DFT results

* Mg3Sc [No. 221], Pb at the Mg position, 1 out of 24: GGA-PBEsol substitution energy E_sub -1.01 eV
* Sb2Te3 [Pnma], sheet, 2 layers: PBE+D3(BJ) IP 4.57 eV
* ScAlN2 [P4/mmm], (110) surface, 8.6 Å film: GGA-PBE calculated lowest direct bandgap 1.370 eV
* Hf4Ti3IrSi8 [No. 6]: r²SCAN DOS within ~0.4 eV of E_F 0.416 states/eV per atom
* CrSiTe3, Ag substituting for Cr in a sheet, 1 in 6: r²SCAN (remark: doubtful: the moment doesn't fit the electron count, so bands are partly filled on this k-mesh) total spin magnetic moment of the cell 14.5 μB, maximum local spin moment 3.334 μB
* TiNiGe (100) surface [No. 62], 9.3-Å-thick slab: GGA-PBEsol average nearest-neighbor distance 2.356 Å, vertical distance between the film's topmost and bottommost nuclei 8.365 Å, minimum interatomic distance 2.259 Å
* Ni5Au7AgIn3 [No. 38], Ga at the In position (next to 10 Au and 2 Ni), 1 out of 6: GGA-PBEsol a-axis lattice constant 9.018 Å, unit-cell parameter b 5.601 Å, unit cell dimension c 9.779 Å, average bond length at the dopant site (12 nearest neighbors) 2.808 Å, atomic volume change ΔΩ/Ω_0 -1.122 %
* hafnium titanate (001) surface [No. 12], 12.9-Å-thick slab: GGA-PBEsol IP 6.76 eV
* Li2AlInSe4 [No. 82]: GGA-PBEsol polycrystalline P-wave velocity 3.748 km/s, transverse wave speed c_T in a polycrystalline solid 1.918 km/s, Debye temperature from elastic constants 220.3 K
* Ir, (001) film, about 10 Å thick, with Ru for the outermost Ir: vdW-DF DOS within ~0.2 eV of E_F 1.190 states/eV per atom
* GeBi2SeTe3 [No. 160], nanosheet, number of layers: 1: HSE (remark: doubtful: the step to a band edge, which was taken from another method's bands, may not hold here) CBM depth below vacuum 4.36 eV
* aluminum nitride [No. 187], nanosheet, number of layers: 2: HSE06@PBE (remark: doubtful) CBM depth below vacuum 2.77 eV [observed: AlN (phase not stated): electron affinity = 1.9 eV (clean surface, approximate)]